HfO2 [Pca21], Si on Hf's site next to interstitial O, charge -2, at a 3-fold site of O, C1 symmetry, atom: the defect's Si, with 4 O as neighbours by r2SCAN meta-GGA -> on-site force constant (stiffest axis, with all other atoms held) 35.3 eV/Å², on-site force constant (middle axis, with all other atoms held) 34.9 eV/Å², on-site force constant (softest axis, with all other atoms held) 30.3 eV/Å²
4H-SiC, S substituting for Si (S_Si), 4H polytype, charge 0, Cs symmetry, atom: the defect's S, with 3 C as neighbours by r2SCAN meta-GGA -> on-site force constant (stiffest axis, with all other atoms held) 24.0 eV/Å², on-site force constant (middle axis, with all other atoms held) 23.9 eV/Å², on-site force constant (softest axis, with all other atoms held) 11.5 eV/Å²
w-AlN, C-vacancy pair (C_N–v_N), charge +2, Cs symmetry, atom: the defect's C, with 4 Al as neighbours by r2SCAN meta-GGA -> on-site force constant (stiffest axis, with all other atoms held) 30.3 eV/Å², on-site force constant (middle axis, with all other atoms held) 22.0 eV/Å², on-site force constant (softest axis, with all other atoms held) 19.0 eV/Å²